First-principles data

Crystal	Space group	Case	Theory	Remark	Result
diamond cubic silicon	Fd$\bar{3}$m, #227	migration of the Ti interstitial, path: the lowest for long-range travel, charge 0	HSE06 hybrid DFT	an unconfirmed saddle	migration barrier 1.76 eV
cubic trimolybdenum silicide	Pm$\bar{3}$n, #223	Mo self-interstitial	RPBE	the same calculation in r2SCAN missed its lab check on diffusion in compounds; its lowest form is Mo on Si's site plus Si interstitial	migration barrier 0.80 eV; activation energy of diffusion, formation plus migration (stoichiometric crystal at 300 °C) 7.76 eV; migration barrier counted from the lowest metastable state on its path 0.52 eV